V on Ni(100) in pseudomorphic registry by r2SCAN+rVV10 -> biaxial misfit strain (positive if stretched) (against its own bcc (100)) -17.6 %, biaxial misfit strain (positive if stretched) (against fcc (100) at the same volume per atom) -7.5 %
amorphous 1:1:2 indium-gallium-zinc oxide, In atom (with a share of the trapped electrons; neighbours O at 2.16, 2.23, 2.34 and 2.62 Å; nearest metal Zn at 2.73 Å; 3.13 Å from the defect) at interstitial H (charge -1; as a hydroxyl; nearest metals Zn at 2.4 Å, Ga at 2.6 Å, Ga at 2.7 Å, Zn at 3.0 Å and Ga at 3.0 Å) by HSE06 on r2SCAN geometries (remark: such values missed their lab check, which had only other elements; a learned potential made the glass; metals trap two of the electrons, and in HSE06 such forms are almost never as stable as charge +1) -> quadrupole coupling C_Q of ¹¹⁵In -430 MHz, field-gradient asymmetry η 0.29
amorphous InGaZnO4 of low density (5.53 g/cm³), O atom (bonded to 3 In and 1 Ga; 2.92 Å from the defect) at an O vacancy (charge 0; the missing O was bonded to 2 In and 1 Ga; nearest metals In at 1.5 Å, Ga at 1.7 Å, In at 2.5 Å, Zn at 3.2 Å and In at 3.5 Å) by LAK on r2SCAN geometries (remark: such values missed their lab check; a learned potential made the glass) -> quadrupole coupling C_Q of ¹⁷O 3.82 MHz
clean TiN(100), surface Ti atom (bonded to 5 N, and to O of the adsorbate; 0.1 Å above the adsorbate-free surface's top heavy atom) beside intact adsorbed benzaldehyde, 0.86 nm⁻² coverage by r2SCAN ΔSCF on r2SCAN+rVV10 geometries (remark: its lab check passed, but had no case like this; its calibration, in a metal, may not carry over) -> core-level Ti 2p3/2 binding energy (from the Fermi level, calibrated to one measured line) 455.46 eV
the gas-phase dissociative electron attachment e⁻ + SeHI → SeH + I⁻ by r2SCAN-D4//ωB97X-D3(BJ) (remark: not checked against measurements) -> thermochemical threshold energy at 0 K -1.26 eV
AlMe2Cl adsorbed on Ir(111), with a quarter layer of O in fcc hollows (2×2), coverage 0.98 per nm², reacted: split into AlCH3Cl (on Ir and O) and CH3 (on O), 1 Al-C bond opened by rev-vdW-DF2 (remark: not checked against measurements; counts from the monomer, though the vapour can be largely dimers; other products may be lower) -> reactive adsorption energy from the gas (negative if exothermic) -3.04 eV
non-crystalline SiO2 with free OH at an areal density of 1.4 nm⁻², etch step (*O)SiF3 + HF(g) → *OH + SiF4(g) (HF breaking the last Si-O back bond, with a neighbouring group of the surface as the proton's relay; once the site has reacted with 2 HF), at the Si atom initially coordinated to three F at 1.56, 1.57 and 1.58 Å and one O at 1.59 Å, breaking the 1.59 Å bond, 1.45 nm² supercell by RPBE//r2SCAN+rVV10 (remark: not checked against measurements; one patch of a glass that a learned potential made; one site of one small amorphous model; the surface is metastable, as it has a lower form) -> adsorption energy before reaction (negative if bound) -0.21 eV, reaction energy (from the separated reactants to the separated products) -0.39 eV, reaction energy (from the separated reactants to the separated products, at the best site found) -0.47 eV, reaction energy (from the separated reactants to the adsorbed products, before desorption) -0.05 eV, desorption energy of the gaseous product -0.34 eV
amorphous 2:1:3 indium-gallium-zinc oxide, In atom (bonded to 6 O; 2.49 Å from the defect) at interstitial H (charge -1; as a hydroxyl; nearest metals Zn at 2.3 Å, Zn at 2.4 Å, Zn at 2.5 Å, In at 2.5 Å and Zn at 2.7 Å) by r2SCAN (remark: not checked against measurements; a learned potential made the glass; it may ionize in a larger cell; metals trap two of the electrons, and in HSE06 such forms are almost never as stable as charge +1; includes a lasting rearrangement of the glass; without the cell's charged background, about 0.2 eV higher per unit of positive charge; with the core hole its sign may differ) -> initial-state In 1s binding-energy shift (relative to its element's mean in the defect-free film) -0.67 eV, initial-state In 1s binding-energy shift (relative to the same atom without the defect) 0.26 eV
gas-phase EI fragmentation pathway GeF2Br2 + e⁻ → GeFBr2 + F⁺ + 2e⁻ by PBE0-D3(BJ)//ωB97X-D3(BJ) (remark: not checked against measurements) -> thermochemical threshold energy at 0 K 22.30 eV
Mo(110) slab with a p(2×1) array of O adatoms in threefold-coordinated hollows (½ monolayer), C atom (bonded to H and 2 N; C-N 1.33 Å) of intact adsorbed 1,2,4-triazole, 0.89 nm⁻² coverage by r2SCAN ΔSCF on r2SCAN+rVV10 geometries (remark: its lab check passed, but had no case like this) -> core-level C 1s binding energy (from the Fermi level, calibrated to one measured line) 286.24 eV
aqueous Ge-S scission with HF as the etching species (GeH2(OH)-SGeH3 cluster for GeS2), plus 3 explicit H2O, etchant conc. 1 M, proceeding associatively on a path other than the lowest found by ωB97M-V/SMD//B3LYP-D4 (remark: this method missed its lab check) -> Gibbs energy barrier at 25 °C (largest rise from the reactants or any minimum reached first) 74.3 kJ/mol
wurtzite AlN with Zn on 8.33% of the cation sites and Hf on 8.33% of the cation sites, (0001) film at -3% biaxial strain, one quasi-random Al40Zn4Hf4N48 cell by r2SCAN+rVV10 -> volume per cation site 20.81 Å³, c/a ratio 1.666, mean internal parameter u 0.3752, mean in-plane stress (positive if tensile) -14.1 GPa
amorphous 1:1:4 indium-gallium-zinc oxide, Zn atom (neighbours O at 1.91, 1.94, 1.97 and 2.08 Å; nearest metal Zn at 2.92 Å; 3.63 Å from the defect) at interstitial H (charge 0; as H on metal; nearest metals Zn at 1.8 Å, Zn at 1.9 Å, Zn at 2.9 Å, Zn at 2.9 Å and Ga at 3.2 Å) by HSE06 on r2SCAN geometries (remark: a learned potential made the glass; this form is never the stable one in HSE06) -> net s spin on the atom (in its PAW sphere) -0.001 electrons, net p spin on the atom (in its PAW sphere) 0.001 electrons, net d spin on the atom (in its PAW sphere) 0.006 electrons
Ru atom dissolved interstitially in amorphous Si4O5N2, charge state +3, EF at midgap, averaged over the lowest-energy site of each cell by r2SCAN (remark: not checked against measurements; a learned potential made the glass) -> solution energy (against bulk Ru) 8.51 eV, solution energy (against a free Ru atom) 2.24 eV
gaseous Ir(hfac)(C2H4)2⁻, doublet, anion of: bis(ethylene)(hexafluoroacetylacetonato)iridium by ωB97X-D3(BJ) -> Hirshfeld charge on the Ir atom 0.27 e, Hirshfeld charge on the hexafluoroacetylacetonato ligand -0.95 e, Hirshfeld charge on each ethylene ligand -0.16 e, Hirshfeld spin population on the Ir atom 0.00, Hirshfeld spin population on the hexafluoroacetylacetonato ligand 0.98, Hirshfeld spin population on each ethylene ligand 0.01
the aqueous cleavage of the Si-O bond of Si(CH3)3-OSiH3 (a cluster model of a low-k organosilicate) by water (helped by ethylenediamine), 3 further explicit waters, etchant at 1 mol/L, associative path by ωB97M-V/C-PCM//B3LYP-D4 (remark: this method missed its lab check) -> Gibbs energy barrier at 25 °C (largest rise from the reactants or any minimum reached first) 91.8 kJ/mol, log10 of the Eyring rate per bond in s⁻¹ (25 °C, 1 mol/L of etchant) -3.3